An O atom (bonded to 2 In and 1 Zn at 1.90 to 2.13 Å) in a-InGaZnO₄ at a low density of 5.24 g/cm³ (defect-free, quenched sample 5) was studied in HSE06 on r2SCAN geometries (remark: such values missed their lab check; a learned potential made the glass), where its C_Q(¹⁷O) equals 5.68 MHz.